DFT results

When Pb2SnSTe2 (I4/mmm) is calculated with PBEsol (remark: doubtful: the gap is so narrow that the bands may be crossed or inverted), the calculated VBM–CBM gap is 0.06 eV. When trigonal K₂MgCoH₆ (P-3m1) (at 2.5 GPa) is calculated with r2SCAN, the calculated VBM–CBM gap is 0.00 eV. When Sc2O3 (Pbca) (+2.4% biaxial strain in the (100) plane) is calculated with DD-r2SCANH, the calculated VBM–CBM gap is 6.56 eV. Measurements on unstrained Sc2O3 (Ia-3) find a band gap of 6.0 eV (approximate). When rhombohedral Hf₄CrN₅ (R-3m) is calculated with PET-OMat-S (machine-learned potential), the lowest ω_opt(Γ) (< 0 if imaginary) is 76.98 cm⁻¹. We ran r2SCAN on tetragonal NaBe₄As₃ (P4/mmm) and found that its calculated VBM–CBM gap is 0.56 eV. When cubic NbCoCu₄ (F-43m) is calculated with HSE06, the isotropic Poisson ratio (VRH) is 0.366, the longitudinal acoustic velocity (polycrystalline average) is 5.242 km s⁻¹, the transverse acoustic velocity vT in polycrystalline form is 2.412 km s⁻¹ and the θD from elastic constants is 349.5 K. When monoclinic FeCo₃Si₂ (Cm) (Cm order with 38% unlike pairs) is calculated with PET-OMat-S (machine-learned potential), the θD from elastic constants is 427.0 K. We ran PBEsol on monoclinic MgIn₂HfN₄ (P2/m) and found that its harmonic mean of the directional hole effective masses is 0.462 m₀ and its median optical excitation energy is 5.411 eV. When Pt2PdSi2 (P4/mbm) is calculated with r2SCAN, the average volume per atom is 14.4 Å³/atom. We ran SevenNet-l3i5 (machine-learned potential) on rhombohedral Co₃Zn₄ (R-3m) and found that its lowest ω_opt(Γ) (< 0 if imaginary) is 63.20 cm⁻¹. We ran PET-OMat-S (machine-learned potential) on trigonal YMn₂O₆ (P-31m) and found that its Voigt–Reuss–Hill shear modulus is 58.82 GPa, its E_VRH is 155.3 GPa, its C11 is 241.2 GPa, its C12 is 120.7 GPa, its C13 is 106.2 GPa and its C33 is 171.8 GPa. We ran r2SCAN on monoclinic Cr₆Al₂GaB₆ (C2/m) and found that its electronic density of states near the Fermi level (within about 0.4 eV) is 0.606 states/eV per atom. When orthorhombic TaNb₃S₈ (Imm2) (at 1.5 GPa) is calculated with r2SCAN+D3(BJ), the average volume per atom is 18.5 Å³/atom. We ran PBEsol on rhombohedral ZnSnCl₆ (R-3) (-1.5% biaxial strain in the (0001) plane) and found that its average volume per atom is 22.2 Å³/atom. When trigonal CuZrF₆ (P-3) is calculated with SevenNet-l3i5 (machine-learned potential), the formation energy from the elements is -2.80 eV/atom. When hexagonal PdCN₂ (P6₃/mmc) is calculated with PBEsol, the mass per unit volume is 5.576 g/cm^3, the average distance from each atom to its closest neighbor is 1.480 Å, the a is 3.282 Å, the lattice parameter c is 9.349 Å and the mean bond length between the Pd site and its 6 nearest neighbours is 2.188 Å. When monoclinic Al₅Ga₃P₆Sb₂ (Cm) is calculated with HLE17, the electron effective mass is 0.19 m₀. We ran WC on rhombohedral LuSiO (R-3m) (+3.38% shear strain between [11-20] and [1-100]) and found that its energy relative to the unstrained structure is 3.731 meV per atom and its τ is 2.213 GPa. We ran mBEEF on tetragonal Ta₂VPd₁₂ (I4/m) and found that its electronic density of states near the Fermi level (within about 0.4 eV) is 0.812 states/eV per atom. We ran PBEsol+DMFT on monoclinic MoSe₂ (P2₁/m) and found that its calculated VBM–CBM gap is 0.00 eV. In experiments on MoSe2 (P63/mmc), the band gap is 1.1 eV (n-type). When rhombohedral AsSe₂ (R-3m) is calculated with rVV10, the electronic density of states near the Fermi level (within about 0.2 eV) is 0.735 states/eV per atom. We ran PET-MAD-S 1.6 (machine-learned potential) on orthorhombic PdPb (Cmcm) and found that its average volume per atom is 22.2 Å³/atom. When monoclinic NaHSe (P2₁/m) is calculated with HSE06, the average volume per atom is 19.7 Å³/atom. When Nb6AlPb (Pm-3) is calculated with HSE06, the formation energy from the elements is -0.13 eV/atom.